Simulation summary

tetragonal BeGe2N4Zn (No. 82) / derived from a search for surface states (r2SCAN) (remark: may differ on a face or cut of like energy) / fraction of the bulk semilocal band gap retained at the surface: 75 %
tetragonal Nb5Sb4 (niobium antimonide) (No. 87), (110) surface plane / the study of adsorption in HSE06+D4 (starting from r2SCAN's structures) / ΔE_ads of H (HSE06-D4): 0.01 eV / ΔE_ads of S (HSE06-D4): -1.18 eV / ΔE_H* − ΔE_S* at the HSE06-D4 level: 1.19 eV